Calculated properties

formula & symmetry & functional & remark & result \\
\hline
B$_3$GaN$_2$P$_2$ & Imm2, No. 44 & rev-vdW-DF2 & - & hole effective mass (harmonic mean over directions) 1.370 m_e \\
AsBaK & F$\bar{4}$3m, No. 216 & GGA-PBEsol & - & modulus of rigidity (Hill average) 11.46 GPa; VRH Young's modulus 29.74 GPa; elastic tensor component C$_{11}$ 45.63 GPa; elastic tensor component C$_{12}$ 13.93 GPa; elastic tensor component C$_{44}$ 9.21 GPa \\
HgMg$_5$O$_6$ & P$\bar{6}$m2, No. 187 & SevenNet-0 (machine-learned potential) & without LO-TO splitting & ω$_{max}$(Γ) 555 cm^-1 \\
Nb2PtCu & C2/m & PET-OMat-S (machine-learned potential) & - & average volume per atom 15.9 Å3/atom \\
AcBrS & P4/nmm, No. 129 & vdW-DF2 & - & calculated direct gap E$_g$,dir 3.381 eV \\
Cu$_2$GaPt & P4/mmm, No. 123 & GGA-PBEsol & - & Debye temperature from elastic constants 305.9 K \\
IrAgCuAl & F-43m & HISS & - & average volume per atom 13.9 Å3/atom \\
BiLi$_2$Rb & Pmmn, No. 59 & PBEsol+SOC & doubtful: differences from other cells or methods may come from unequal k-meshes, smearings or other settings & largest normal-mode wavenumber at the simulation cell's Brillouin-zone center 367.9 cm^-1 \\
P$_2$Si$_2$TaTi & P4mm, No. 99 & PET-OMAD-S (machine-learned potential) & - & incompressibility 157 GPa \\
Ba2AuAs & R-3m & GGA-PBEsol & doubtful & hole effective mass (harmonic mean over directions) 0.694 m_e \\
GaNbPt & F$\bar{4}$3m, No. 216 & GGA-PBEsol & - & enthalpy of formation -0.60 eV per atom \\
AgAlS$_2$ & P3m1, No. 156 & GGA-PBEsol & - & elastic tensor component C$_{33}$ 196.7 GPa; elastic tensor component C$_{44}$ 24.16 GPa; VRH Poisson's ratio 0.321; longitudinal wave velocity of the polycrystalline aggregate 5.418 km/s; transverse wave speed c$_T$ in a polycrystalline solid 2.780 km/s; Debye temperature from elastic constants 354.7 K \\